Simulation summary

We ran ωB97M-V/SMD//B3LYP-D4 on the splitting of the silicon–nitrogen bond of SiF2-NH in the SiF2NH(SiH2NH)2 ring, a molecular model of silicon nitride, on reaction with HF in water (3 further explicit waters, etchant at 1 mol/L, associative path) (remark: this method missed its lab check; the change with temperature is unreliable; ωB97M-V's Si-N barriers are far below those from measured etch rates) and found that its Gibbs energy barrier at 80 °C (largest rise from the reactants or any minimum reached first) is 59.6 kJ/mol and its log10 of the Eyring rate per bond in s⁻¹ (80 °C, 1 mol/L of etchant) is 4.0.

When gaseous SeMe(SiH3) (name: methyl(silyl)selenium) is calculated with ωB97X-D3(BJ), the Se-C distance is 1.955 Å, the Se-Si distance is 2.255 Å and the C-Se-Si angle is 95 degrees.

When the reaction O-H* + RuO4 → O-RuO3(OH)* at a full inhibitor layer of HCOOH (bound by HCOOH + OH* → CHO2* + H2O; 4.1 per nm²), less one molecule per cell, on amorphous SiO2 with 4.1 OH/nm² (1.45 nm² cell) is calculated with rev-vdW-DF2//r2SCAN+rVV10 (remark: not checked against measurements; one patch of a glass that a learned potential made; the slab has a lower form), the transition-state energy (relative to the separated reactants) is 1.14 eV, the activation barrier (from the adsorbed state) is 1.63 eV, the shift of the transition-state energy by the inhibitor (inhibited less uninhibited surface, each at its best site) is 0.43 eV and the reaction energy (from the separated reactants to the adsorbed products) is 0.99 eV.

When adsorbed cyclic CH2CH2CHCHCH on the Al3Sc(111) surface exposing both Al and Sc is calculated with optB88-vdW//rev-vdW-DF2 (remark: the same calculation in rev-vdW-DF2 missed its lab check), the formation energy (against CH4(g) and H2(g)) is 4.52 eV.

We ran RPBE on Pd at the (10-12)[1-210] symmetric tilt grain boundary in hcp Ru (one solute atom per 0.69 nm²) (remark: only its sign in r2SCAN was checked against measurements) and found that its Rice-Wang change in the work of separation per solute atom (negative if embrittling) (solute left where the cleavage finds it) is -0.20 eV.

We ran transition-state theory on ωB97M-V//r2SCAN+rVV10 on the reaction O-H* + Ru(EtCp)2 → O-Ru(EtCp)* + EtCpH (Ru(EtCp)2 = bis(ethylcyclopentadienyl)ruthenium) at a full inhibitor layer of butylphosphonic acid (bound by BuPO3H2 + OH* → PC4H10O3* + H2O; 5.4 per nm²), less one molecule per cell, on amorphous Al2O3 with 7.2 OH per nm² (1.11 nm² cell, gas at 10 Pa) (remark: not checked against measurements; a structure isn't fully relaxed; from a constrained structure, not a true saddle; one patch of a glass that a learned potential made; the reference layer relaxed to a lower form; the slab has a lower form; with estimated vibrations) and found that its log10 of the rate constant of the reaction from the adsorbed state in s⁻¹ (250 °C) is -45.7.

We ran r2SCAN+rVV10 on MeNH2 adsorbed on Si0.5Ge0.5(100)-(2×1), with one H on each dimer atom (coverage 0.82 per nm², intact) (remark: not checked against measurements; one random arrangement of the alloy) and found that its adsorption energy (negative if bound) is -0.31 eV.

We ran DFT-r2SCAN on an O atom (bonded to 2 In and 2 Ga at 1.83 to 2.30 Å) in amorphous oxide with a metal composition of In:Ga:Zn = 1:3:2 (defect-free, quenched sample 5) (remark: such values missed their lab check; a learned potential made the glass) and found that its quadrupole coupling C_Q of ¹⁷O is 1.50 MHz and its field-gradient asymmetry η is 0.80.